Simulation summary

Formula	Symmetry	System	Method	Remark	Result
Sr2SiO4	I4/mmm	-	DFT (PBEsol)	-	bulk elastic modulus 139 GPa
RhVTa₂	P4/mmm, no. 123	-	DFT (r2SCAN)	-	lowest optical phonon frequency at Γ (imaginary shown as negative) 101.5 cm^-1
CoPt3O6	Cmmm	at 8 GPa	hybrid DFT (HSE06)	not the ground state	distance from O to its farthest first-shell neighbor 2.145 Å; relative change in volume ΔV/V_0 -3.184 %
SrBaTe₂	R-3m, no. 166	+3% strain applied along the [11-20] axis	r2SCAN+D3(BJ)-ATM	-	computed band gap 1.9 eV